Calculated properties

crystal & symmetry & theory & long-wavelength limit of the optical refractive index n$_∞$ & high-frequency dielectric constant ε$_∞$ & refractive index n (λ = 589 nm) & birefringence Δn at long wavelengths & birefringence Δn at 589 nm & V$_d$ \\
\hline
CaAl$_2$S$_4$ & Fddd, No. 70 & r2SCAN shifted to the HSE06 gap & 2.14 & 4.56 & 2.20 & 0.066 & 0.074 & 26 \\